Simulation summary

We ran r2SCAN+U+rVV10 on Tl2CoBr4 [P21/m] and found that its mean electron effective mass is 7.60 electron masses.

We ran r2SCAN+rVV10 on Na2Ca3I8 [C2/m] and found that its mean electron effective mass is 1.20 electron masses.

When monoclinic AuSbS2 [No. 15] is calculated with r2SCAN+rVV10, the mean electron effective mass is 0.46 electron masses.

When C12H12O3SeW [P-1] is calculated with r2SCAN+rVV10, the mean electron effective mass is 10.00 electron masses.